Simulation summary

When the cleavage of the Sc-O bond in Sc(OH)2(H2O)-OSi(OH)3 (a model cluster for Sc silicate) by aqueous H3PO4 (with 3 extra explicit water molecules and 1 M etchant, route where the new group first attaches to the metal) is calculated with PBE0-D3(BJ)/SMD//B3LYP-D4 (remark: this method missed its lab check; includes the metal's uptake of water; the metal may hold too few waters; forms with a further bridge, which can be much lower, were left out), the Gibbs energy of the reactant complex relative to the separated reactants (25 °C) is -82.8 kJ/mol, the Gibbs energy of the first transition state relative to the separated reactants (Sc-O forms, 25 °C) is -58.1 kJ/mol, the Gibbs energy of the first intermediate relative to the separated reactants (with the bond whole and a new group other than water on the metal, 25 °C) is -115.2 kJ/mol, the Gibbs energy of the second transition state relative to the separated reactants (H transfer, 25 °C) is -76.4 kJ/mol, the Gibbs energy of the second intermediate relative to the separated reactants (with the bond whole and a new group other than water on the metal, 25 °C) is -78.2 kJ/mol and the Gibbs energy of the third transition state relative to the separated reactants (Sc-O breaks, 25 °C) is -67.8 kJ/mol.
When the aqueous oxidation of the Ge-Ge bond of Ge(OGeH3)3-GeH3 (a cluster model of germanium under its native oxide) by H2O2 (3 more waters included explicitly, 1 mol dm⁻³ etchant, oxidation proceeds stepwise) is calculated with r2SCAN-D4/SMD//B3LYP-D4 (remark: this method missed its lab check), the Gibbs energy of the reactant complex relative to the separated reactants (25 °C) is 11.4 kJ/mol, the Gibbs energy of the intermediate relative to the separated reactants (adduct, 25 °C) is 63.5 kJ/mol, the Gibbs energy of the second transition state relative to the separated reactants (Ge-O forms, Ge-Ge breaks, O-O breaks and H transfer, 25 °C) is 73.2 kJ/mol and the Gibbs energy of the product complex relative to the separated reactants (25 °C) is -352.2 kJ/mol.
We ran ωB97M-V/C-PCM//B3LYP-D4 on Si–N bond cleavage by aqueous H2PO4⁻ in the silicon nitride cluster model Si(OH)F2-NHSiH3 (with 3 extra explicit water molecules and 1 M etchant, via an associative route) (remark: this method missed its lab check) and found that its Gibbs energy of the reactant complex relative to the separated reactants (25 °C) is -2.7 kJ/mol, its Gibbs energy of the first transition state relative to the separated reactants (Si-O forms, 25 °C) is 8.0 kJ/mol, its Gibbs energy of the first intermediate relative to the separated reactants (adduct, 25 °C) is -5.3 kJ/mol, its Gibbs energy of the second transition state relative to the separated reactants (H transfer, 25 °C) is 21.4 kJ/mol, its Gibbs energy of the second intermediate relative to the separated reactants (adduct, 25 °C) is -0.7 kJ/mol and its Gibbs energy of the third transition state relative to the separated reactants (Si-N breaks, 25 °C) is 12.3 kJ/mol.
We ran LC-ωPBE-D3(BJ)/SMD//B3LYP-D4 on the aqueous oxidation of the Si-P bond of Si(OH)3-PH2 (a cluster model of phosphorus-doped silicon) by H2O2 (3 further explicit waters, etchant at 1 mol/L, multistep oxidation) (remark: this method missed its lab check) and found that its Gibbs energy of the reactant complex relative to the separated reactants (25 °C) is 22.5 kJ/mol, its Gibbs energy of the intermediate relative to the separated reactants (adduct, 25 °C) is 86.6 kJ/mol, its Gibbs energy of the second transition state relative to the separated reactants (P-O forms, Si-P breaks, O-O breaks and 2 H transfers, 25 °C) is 131.0 kJ/mol and its Gibbs energy of the product complex relative to the separated reactants (25 °C) is -414.8 kJ/mol.
We ran LC-ωPBE-D3(BJ)/SMD//B3LYP-D4 on the reaction Si(OH)3-OTi(OH)3 + HF2⁻ (aqueous Si–O cleavage, Ti silicate cluster model) (with 3 extra explicit water molecules and 1 M etchant, via an associative route) (remark: this method missed its lab check; includes the metal's uptake of water; the metal may hold too few waters; forms with a further bridge, which can be much lower, were left out) and found that its Gibbs energy of the reactant complex relative to the separated reactants (25 °C) is -5.2 kJ/mol, its Gibbs energy of the first transition state relative to the separated reactants (Si-F forms, 25 °C) is 33.9 kJ/mol, its Gibbs energy of the intermediate relative to the separated reactants (adduct, 25 °C) is 7.4 kJ/mol, its Gibbs energy of the second transition state relative to the separated reactants (Si-O breaks, 25 °C) is 28.7 kJ/mol and its Gibbs energy of the product complex relative to the separated reactants (25 °C) is 6.3 kJ/mol.
We ran ωB97M-V/C-PCM//B3LYP-D4 on the aqueous reaction of OH⁻ and N(CH3)4⁺ with Si(NHSiH3)(NH2)2-NH2 (a model cluster for Si3N4) that breaks the Si–N bond (1 M pre-complexed etchant, +3 explicit H2O, associative route) (remark: this method missed its lab check) and found that its Gibbs energy of the reactant complex relative to the separated reactants (25 °C) is 29.1 kJ/mol, its Gibbs energy of the first transition state relative to the separated reactants (Si-O forms, 25 °C) is 76.9 kJ/mol, its Gibbs energy of the first intermediate relative to the separated reactants (adduct, 25 °C) is 30.4 kJ/mol, its Gibbs energy of the second intermediate relative to the separated reactants (adduct, 25 °C) is 14.6 kJ/mol, its Gibbs energy of the third intermediate relative to the separated reactants (adduct, 25 °C) is 17.8 kJ/mol and its Gibbs energy of the product complex relative to the separated reactants (25 °C) is -41.6 kJ/mol.
When hydrolysis of the Ge–O bond of Ge(OH)3-OSiH3 (a cluster model of SiGe oxide) in aqueous solution (no explicit water beyond the model, etchant concentration 1 mol·L⁻¹, direct mechanism, no adduct formed) is calculated with ωB97M-V/SMD//B3LYP-D4 (remark: this method missed its lab check), the Gibbs energy of the reactant complex relative to the separated reactants (25 °C) is 11.9 kJ/mol, the Gibbs energy of the transition state relative to the separated reactants (Ge-O forms, Ge-O breaks and H transfer, 25 °C) is 106.5 kJ/mol and the Gibbs energy of the product complex relative to the separated reactants (25 °C) is 24.5 kJ/mol.
We ran PBE0-D3(BJ)/SMD//B3LYP-D4 on the aqueous oxidation of the Si-Si bond of SiH(SiH3)2-SiH3 (a cluster model of silicon) by H2O2 (2 further explicit waters, etchant at 1 mol/L, multistep oxidation) (remark: this method missed its lab check) and found that its Gibbs energy of the reactant complex relative to the separated reactants (25 °C) is 27.0 kJ/mol, its Gibbs energy of the first transition state relative to the separated reactants (Si-O forms, 25 °C) is 126.3 kJ/mol, its Gibbs energy of the intermediate relative to the separated reactants (with the bond whole, 25 °C) is 110.0 kJ/mol, its Gibbs energy of the second transition state relative to the separated reactants (Si-O forms, Si-Si breaks, O-O breaks and H transfer, 25 °C) is 117.6 kJ/mol and its Gibbs energy of the product complex relative to the separated reactants (25 °C) is -431.2 kJ/mol.
We ran LC-ωPBE-D3(BJ)/SMD//B3LYP-D4 on the aqueous cleavage of the Si-O bond of Si-OH at a bridgehead of the cage Si(OSiH2O)3SiH (a cluster model of SiO2) by H3PO4 (with 3 extra explicit water molecules and 1 M etchant, via an associative route) (remark: this method missed its lab check) and found that its Gibbs energy of the reactant complex relative to the separated reactants (25 °C) is 21.8 kJ/mol, its Gibbs energy of the first transition state relative to the separated reactants (Si-O forms, 25 °C) is 61.4 kJ/mol, its Gibbs energy of the first intermediate relative to the separated reactants (adduct, 25 °C) is 49.8 kJ/mol, its Gibbs energy of the second intermediate relative to the separated reactants (adduct, 25 °C) is 57.3 kJ/mol, its Gibbs energy of the third transition state relative to the separated reactants (Si-O breaks, 25 °C) is 62.6 kJ/mol and its Gibbs energy of the product complex relative to the separated reactants (25 °C) is 15.5 kJ/mol.
We ran DLPNO-CCSD(T)/CBS//B3LYP-D4 plus ωB97M-V/SMD solvation on the aqueous cleavage of the Si-H bond of Si(SiH3)F2-H (a cluster model of silicon) by F⁻ with NH4⁺ (3 further explicit waters, etchant at 1 mol/L, its parts already together, associative path) (remark: this method missed its lab check) and found that its Gibbs energy of the reactant complex relative to the separated reactants (25 °C) is 32.5 kJ/mol, its Gibbs energy of the first transition state relative to the separated reactants (Si-F forms and Si-O forms, 25 °C) is 63.5 kJ/mol, its Gibbs energy of the intermediate relative to the separated reactants (adduct, 25 °C) is 24.7 kJ/mol, its Gibbs energy of the second transition state relative to the separated reactants (Si-H breaks and 3 H transfers, 25 °C) is 85.4 kJ/mol and its Gibbs energy of the product complex relative to the separated reactants (25 °C) is -103.2 kJ/mol.
We ran ωB97M-V/C-PCM//B3LYP-D4 on SiGe cluster model GeH2(SiH3)-H undergoing Ge-H oxidation by H2SO5 in water (one-step oxidation mechanism, with 3 additional explicit waters, etchant as a preformed complex at 1 M) (remark: this method missed its lab check) and found that its Gibbs energy of the reactant complex relative to the separated reactants (25 °C) is 34.8 kJ/mol and its Gibbs energy of the product complex relative to the separated reactants (25 °C) is -360.3 kJ/mol.
When the aqueous Si(OSiH3)(OH)2-OH + H2F3⁻ reaction (Si–O cleavage, SiO2 cluster model) (with 3 extra explicit water molecules and 1 M etchant, via an associative route) is calculated with ωB97M-V/C-PCM//B3LYP-D4 (remark: this method missed its lab check), the Gibbs energy of the reactant complex relative to the separated reactants (25 °C) is 10.2 kJ/mol, the Gibbs energy of the first transition state relative to the separated reactants (Si-F forms and H transfer, 25 °C) is 47.8 kJ/mol, the Gibbs energy of the first intermediate relative to the separated reactants (adduct, 25 °C) is 32.7 kJ/mol, the Gibbs energy of the second intermediate relative to the separated reactants (adduct, 25 °C) is 23.6 kJ/mol, the Gibbs energy of the second transition state relative to the separated reactants (Si-O breaks, 25 °C) is 22.7 kJ/mol and the Gibbs energy of the product complex relative to the separated reactants (25 °C) is 4.2 kJ/mol.
When HF2⁻-driven scission of the Hf–O bond of Hf(OH)3–OY(OH)2(H2O), a cluster model of doped or mixed HfO2, in aqueous solution (with 3 extra explicit water molecules and 1 M etchant, route where the new group first attaches to the metal) is calculated with r2SCAN-D4/SMD//B3LYP-D4 (remark: this method missed its lab check; includes the metal's uptake of water; the metal may hold too few waters; forms with a further bridge, which can be much lower, were left out), the Gibbs energy of the reactant complex relative to the separated reactants (25 °C) is -109.0 kJ/mol, the Gibbs energy of the second transition state relative to the separated reactants (Hf-F forms, 25 °C) is -106.1 kJ/mol, the Gibbs energy of the second intermediate relative to the separated reactants (with the bond whole and a new group other than water on the metal, 25 °C) is -174.2 kJ/mol and the Gibbs energy of the third transition state relative to the separated reactants (Hf-O breaks, 25 °C) is -109.7 kJ/mol.
When Ge-Si bond oxidation in an aqueous medium with ClO⁻ as the oxidant (SiGe represented by a GeH(SiH3)2-SiH3 cluster) (3 more waters included explicitly, 1 mol dm⁻³ etchant, oxidation proceeds stepwise) is calculated with r2SCAN-D4/SMD//B3LYP-D4 (remark: this method missed its lab check), the Gibbs energy of the reactant complex relative to the separated reactants (25 °C) is 37.7 kJ/mol, the Gibbs energy of the first transition state relative to the separated reactants (Si-O forms, 25 °C) is 39.8 kJ/mol, the Gibbs energy of the intermediate relative to the separated reactants (with the bond whole, 25 °C) is 31.8 kJ/mol, the Gibbs energy of the second transition state relative to the separated reactants (Ge-O forms, Ge-Si breaks and O-Cl breaks, 25 °C) is 27.1 kJ/mol and the Gibbs energy of the product complex relative to the separated reactants (25 °C) is -357.6 kJ/mol.
When Si-O bond cleavage in Si(OH)3-OB(OH)2 (a borosilicate glass cluster model) by H3PO4 with H3O⁺ in aqueous solution (1 M pre-complexed etchant, +3 explicit H2O, associative route) is calculated with r2SCAN-D4/SMD//B3LYP-D4 (remark: this method missed its lab check), the Gibbs energy of the reactant complex relative to the separated reactants (25 °C) is 22.1 kJ/mol, the Gibbs energy of the first transition state relative to the separated reactants (Si-O forms, 25 °C) is 56.5 kJ/mol, the Gibbs energy of the first intermediate relative to the separated reactants (adduct, 25 °C) is 42.7 kJ/mol, the Gibbs energy of the second transition state relative to the separated reactants (H transfer, 25 °C) is 55.3 kJ/mol, the Gibbs energy of the second intermediate relative to the separated reactants (adduct, 25 °C) is 54.1 kJ/mol and the Gibbs energy of the third transition state relative to the separated reactants (Si-O breaks, 25 °C) is 59.5 kJ/mol.
When the aqueous cleavage of the Ge-Ge bond of GeH2(GeH3)-GeH3 (a cluster model of germanium) by HF (no further explicit waters, etchant at 1 mol/L, direct path with no adduct) is calculated with PBE0-D3(BJ)/SMD//B3LYP-D4 (remark: this method missed its lab check), the Gibbs energy of the reactant complex relative to the separated reactants (25 °C) is 19.4 kJ/mol, the Gibbs energy of the transition state relative to the separated reactants (Ge-F forms, Ge-Ge breaks and H transfer, 25 °C) is 193.9 kJ/mol and the Gibbs energy of the product complex relative to the separated reactants (25 °C) is 13.8 kJ/mol.